ωB97X-D3(BJ) predicts that the vapor-phase conversion of ZrCl4 and Ga(CH3)3 into Zr(CH3)Cl3 and Ga(CH3)2Cl by exchange of ligands has a length of the newly formed Zr–C bond in the first product of 2.17 Å, a Mayer's bond order for the new zirconium-carbon bond in the first-listed product of 1.09, a Hirshfeld charge of Zr in the first product of 0.66 e, a newly formed Ga–Cl bond distance in product 2 of 2.17 Å, a Mayer bond order of the second product's new gallium–chlorine bond of 1.04 and a Hirshfeld charge at the Ga center of the second product of 0.53 e.